- the aqueous cleavage of the Si-C bond of SiF3-CH3 (a cluster model of a low-k organosilicate) by water, 1 further explicit water, in pure water, associative path: ωB97M-V/C-PCM//B3LYP-D4 (remark: this method missed its lab check; the change with temperature is unreliable; a lower path may exist) lg(k/s⁻¹) per bond from Eyring theory in pure H2O at 80 °C -15.8, lg(k/s⁻¹) per bond from Eyring theory in pure H2O at 160 °C -12.0
- H₃O⁺-assisted hydrolysis of Si(OH)₃–OSi(OH)₃ (a cluster mimicking SiO₂) at the Si–O bond in water, 4 additional explicit H₂O, etchant at 1 mol L⁻¹, associative reaction path: PBE0-D3(BJ)/SMD//B3LYP-D4 (remark: this method missed its lab check; the change with temperature is unreliable; probably too high, as the hydronium must stay beside the bond) log₁₀(k_TST/s⁻¹) per bond (80 °C, [etchant] = 1 M) -1.1, log₁₀(k_TST/s⁻¹) per bond (160 °C, [etchant] = 1 M) -0.5
- aqueous cleavage of the Ge-Si bond of Ge(OSiH3)(SiH3)2-SiH3 (a cluster model of SiGe under its native oxide) by HF, adduct-free direct pathway, 1 M etchant, 3 added explicit waters: LC-ωPBE-D3(BJ)/SMD//B3LYP-D4 (remark: this method missed its lab check; the change with temperature is unreliable; ωB97M-V's barriers for Ge and SiGe are far above those from measured etch rates) log₁₀(k_TST/s⁻¹) per bond (80 °C, [etchant] = 1 M) -12.6
- Si-N bond-breaking reaction in wet etching of silicon nitride (modeled as a Si(NH₂)₂(OH)-NHSiH₃ cluster) by aqueous OH⁻ with N(CH₃)₄⁺, microsolvated by 3 additional H2O, c(preassociated etchant) = 1 mol/L, associative path: r2SCAN-D4/SMD//B3LYP-D4 (remark: this method missed its lab check; the change with temperature is unreliable; ωB97M-V's Si-N barriers are far below those from measured etch rates) log₁₀(k_TST/s⁻¹) per bond (80 °C, [preassociated etchant] = 1 M) 3.5
- attack of water that breaks the Si–Si bond of the SiGe cluster model SiH₂(OH)-Si(GeH₃)₃ in the aqueous phase, model with 3 extra explicit waters, reacting directly in pure water without forming an adduct: LC-ωPBE-D3(BJ)/SMD//B3LYP-D4 (remark: this method missed its lab check; the change with temperature is unreliable) lg(k/s⁻¹) per bond from Eyring theory in pure H2O at 80 °C -3.7, lg(k/s⁻¹) per bond from Eyring theory in pure H2O at 160 °C -2.5
- aqueous oxidation of the Si-Si bond of SiH3-SiH3 (a cluster model of silicon) by peracetic acid with HF, microsolvated by 3 additional waters, 1 M etchant with its components preassociated, oxidation in a single step: r2SCAN-D4/SMD//B3LYP-D4 (remark: this method missed its lab check; the change with temperature is unreliable) log₁₀(k_TST/s⁻¹) per bond (80 °C, [preassociated etchant] = 1 M) -0.2
- H₃PO₄-promoted aqueous-phase hydrolysis of the Si-N linkage in the Si(CH₃)(OH)₂-NHSiH₃ cluster representing SiCN, 3 additional explicit H₂O, etchant at 1 mol L⁻¹, associative reaction path: LC-ωPBE-D3(BJ)/SMD//B3LYP-D4 (remark: this method missed its lab check; the change with temperature is unreliable; ωB97M-V's Si-N barriers are far below those from measured etch rates) log₁₀(k_TST/s⁻¹) per bond (80 °C, [etchant] = 1 M) 4.4, log₁₀(k_TST/s⁻¹) per bond (160 °C, [etchant] = 1 M) 3.9
- aqueous Si(OH)₃-Cl + OH⁻ reaction (Si-Cl bond broken), adduct-free direct pathway, 1 M etchant, 3 added explicit waters: LC-ωPBE-D3(BJ)/SMD//B3LYP-D4 (remark: this method missed its lab check; the change with temperature is unreliable) log₁₀(k_TST/s⁻¹) per bond (80 °C, [etchant] = 1 M) 7.2